CuAuSn (#139) | r2SCAN | average on-site harmonic force constant for copper: 66 N/m | average on-site harmonic force constant for gold: 98 N/m | average on-site harmonic force constant for tin: 85 N/m
BiScO4 (#65), at a temperature of 300 K | r2SCAN | a-axis lattice thermal conductivity of a single 100 nm grain: 10 W m-1 K-1 | phonon thermal conductivity in the b direction inside one 100 nm grain: 8.9 W m-1 K-1 | lattice contribution to the thermal conductivity along c within one grain of size 100 nm: 20 W m-1 K-1
BeGeAsP (#24), free holes | HSE06+SOC | S (300 K, doping 1e+18 cm⁻³): 414 μV K⁻¹ | S (300 K, doping 1e+19 cm⁻³): 238 μV K⁻¹ | S (300 K, doping 1e+20 cm⁻³): 106 μV K⁻¹ | S (300 K, doping 1e+21 cm⁻³): 36 μV K⁻¹
KSrBiCl6 (P-31c) | r²SCAN+rVV10 | specific heat capacity at constant volume cV (T = 298 K): 0.394 J g⁻¹ K⁻¹
Ca6Sn2NF (#225) | r2SCAN (remark: without LO-TO splitting) | highest Γ-point phonon frequency: 433 1/cm
α-thorium dicarbide | r2SCAN | F_vib(50 K): 76 meV per atom | F_vib(100 K): 74 meV per atom | F_vib(200 K): 61 meV per atom | F_vib(298 K): 42 meV per atom | F_vib(600 K): -53 meV per atom | F_vib(1000 K): -233 meV per atom
BiCoF6 (P-1) | r²SCAN+U and HSE06 | frequency of the most intense IR-active phonon: 431 1/cm | intensity of the strongest IR band: 881 km/mol | sum of IR intensities: 3954 km/mol | highest polar longitudinal optical phonon frequency: 598 1/cm
Hg2CdZnS4 (#121) | HSE06+SOC | undoped Seebeck coefficient α at 900 K (scattering rate ∝ DOS): -751 μV K⁻¹